Computed values

| Compound | Space group | System | Functional | Near-Fermi-level density of states (DOS, window half-width ≈ 0.4 eV) [states/eV per atom] |
|---|---|---|---|---|
| monoclinic InCuO | P2_1/m, #11 | at 3 GPa | MS1 | 0.161 |